Calculated properties

Task: estimate the rev-vdW-DF2 result for CH2NH2* dissociation into CH2NH* and H* on the Si-terminated C49-TiSi2(021) surface (a < c < b) (remark: this method missed its lab check; the surface itself rearranges).
Answer: activation barrier relative to the adsorbed reactant 1.19 eV

Task: estimate the rev-vdW-DF2 result for CH2NH* dissociation to CH2N* + H* at the (10-15) surface of ruthenium (remark: this method missed its lab check).
Answer: activation barrier relative to the adsorbed reactant 1.12 eV and TS energy vs. gas-phase reactant -1.23 eV

Task: estimate the RPBE//rev-vdW-DF2 result for the bond-scission step CH3C(O)2CHC(CH3)O(a) → acac(a) + O(a) on the Ir(111) slab (acac: acetylacetonate).
Answer: activation barrier relative to the adsorbed reactant 1.06 eV

Task: estimate the r2SCAN+rVV10//rev-vdW-DF2 result for W(CO)2* dissociation to W(CO)* + CO* on Si-terminated WSi2(112) (tetragonal phase) (remark: the same calculation in rev-vdW-DF2 missed its lab check; the top lies below the separated reactants or products).
Answer: activation barrier relative to the adsorbed reactant 1.45 eV